DFT results

Task: estimate the PET-OMAD-S (machine-learned potential) result for Sb₄Se₃Te₃ [#12].
Answer: B_0 32 GPa

Task: estimate the HSE result for the (111) Cu3Au-type Pd₃Sn surface (7.0 Å film) (remark: doubtful).
Answer: work function Φ 4.98 eV

Task: estimate the GGA-PBE result for In₅P₄As [#44].
Answer: calculated direct band gap 0.191 eV

Task: estimate the GGA-PBEsol result for the (112̄0) CdGeN₂ surface [#156] (4.9 Å film).
Answer: electron affinity 5.08 eV